Calculated properties

compound, system, functional, remark, absolute IR intensity A per cell (E-field perpendicular to the surface) [km/mol]
a-SiO2 terminated by OH at an areal density of 4.1 nm⁻², "band of the antisymmetric C-H stretch of CH2 bonded to C and Si (mixed with the C-H stretch of CH2 bonded to two C; one mode per cell) at the reacting site before the step O-H* + O-Si(nPr)Cl2* → (O)2Si(nPr)Cl* + HCl (earlier: Si(nPr)Cl3 binds at O-H and loses Cl as HCl), supercell cross-section 1.5 nm²", DFT (PBEsol), "not checked against measurements; one small patch, and a learned potential made the glass", 0.8